Calculated properties

compound	case	theory	E_strain [meV atom⁻¹]	uniaxial stress σ (positive in tension) [GPa]
δ-titanium mononitride	uniaxial ε_[110] = -3.6%, ε⊥ = 0	SevenNet-0 (machine-learned potential)	19.89	-19.23